Calculated properties

Calculations on one impact of a neutral 25 eV He atom on W(100) without adsorbates (normal incidence, impact parameters 1.63 Å to top-layer W and 1.06 Å to W at depth 1.5 Å, slab at 0 K, depth measured from the topmost host atom, positive inward) with r2SCAN molecular dynamics (remark: one trajectory, not a mean) yield a nearest-neighbor distance of the projectile at t = 12.2 fs of 1.29 angstrom, a nearest-neighbor distance of the projectile at t = 14.7 fs of 1.34 angstrom, a nearest-neighbor distance of the projectile at t = 26.1 fs of 1.04 angstrom, a nearest-neighbor distance of the projectile at t = 56.6 fs of 1.39 angstrom, a nearest-neighbor distance of the projectile at t = 114 fs of 1.53 angstrom and a nearest-neighbor distance of the projectile at t = 215 fs of 1.68 angstrom.

With r2SCAN molecular dynamics, we obtain for one impact of a neutral 12 eV H atom on bare (100) face of Si with tilted dimers in p(2×2) periodicity (normal incidence, impact parameters 1.79 Å to top-layer Si and 0.84 Å to Si at depth 1.4 Å, slab at 0 K, depth measured from the topmost host atom, positive inward) (remark: one trajectory, not a mean) a nearest-neighbor distance of the projectile at t = 7.4 fs of 1.07 angstrom, a nearest-neighbor distance of the projectile at t = 8 fs of 1.13 angstrom, a nearest-neighbor distance of the projectile at t = 17.2 fs of 1.93 angstrom, a nearest-neighbor distance of the projectile at t = 26.5 fs of 1.50 angstrom, a nearest-neighbor distance of the projectile at t = 34.7 fs of 1.10 angstrom and a nearest-neighbor distance of the projectile at t = 44.3 fs of 3.08 angstrom.